First-principles data

We ran DFT (PBE) on CuZnSe2 (space group No. 160) and found that its electronic density of states near the Fermi level (within about 0.4 eV) is 0.479 states/eV per atom. When the Ag2Cd (001) surface (space group No. 71) (film 4.5 angstroms in thickness) is calculated with SevenNet-l3i5 (machine-learned potential), the γ_surf is 0.91 J/m2. When As substituting for Ge (site 2 of 5) in SiGe7 (space group Amm2) (1 in 28) is calculated with DFT (PBE), the theoretical electronic gap between occupied and empty levels is 0.000 eV. When a gallium-for-silicon substitution (next to 2 Ge and 2 Si) in ordered Si0.5Ge0.5 (space group No. 119) (1 in every 15 substituted) is calculated with PET-OMat-S (machine-learned potential), the substitution energy E_sub is 0.20 eV.